crystal & case & functional & remark & ionisation energy (polarization's positive face) [eV] & ionisation energy (polarization's negative face) [eV] & electron affinity (polarization's positive face) [eV] & electron affinity (polarization's negative face) [eV] & calculated band gap (counting any surface states) [eV] \\
\hline
a free-standing (001) film of 3 cation layers cut from polar orthorhombic (Pca21) ZrO2 & polar axis c, with 2 H2O taken up on each face and 1 × (H⁺ taken off on the positive face and H⁺ added on the negative face) per 27 Å² cell & HSE06 on r2SCAN+rVV10 geometries & not checked against measurements; sensitive to the arrangement of H; the k-mesh can miss a band edge & 6.82 & 6.44 & 1.24 & 0.87 & 5.58 \\